Q: What does PET-MAD, in a cluster expansion on structures that the potential relaxed and DFT didn't give for chalcopyrite MgSnP2 (pair: Mg Sn)?
A: The disordering temperature T_dis (MLIP-CE) is 1430 K, the temperature of complete disorder from a cluster expansion fitted to a machine-learned potential is 1480 K, the fraction of antisite defects at 1000 K (ML potential cluster expansion) is 0.1 % and the chemical ordering energy from a cluster expansion fitted to a machine-learning potential is 78 meV/atom.

Q: What does PET-OMATPES, in a cluster expansion on structures that the potential relaxed and DFT didn't give for Fe3Si (Fm-3m)?
A: The disordering temperature T_dis (MLIP-CE) is 1240 K, the temperature of complete disorder from a cluster expansion fitted to a machine-learned potential is 1310 K, the fraction of antisite defects at 1000 K (ML potential cluster expansion) is 0.2 % and the chemical ordering energy from a cluster expansion fitted to a machine-learning potential is 86 meV/atom.